lone Ta atom on a substrate-free pristine 1T-HfS<sub>2</sub> single layer by rev-vdW-DF2 on r²SCAN+rVV10 geometries (remark: not checked against measurements; may not be converged) → barrier to cross the sheet from its landing position 2.35 eV
one Mg atom on free-standing monolayer 1T-PtSe2 with two Se vacancies, one in each face and as close as they can be by RPBE on r²SCAN+rVV10 geometries (remark: not checked against measurements; leaving the opening costs more) → barrier to cross the sheet from its landing position 1.08 eV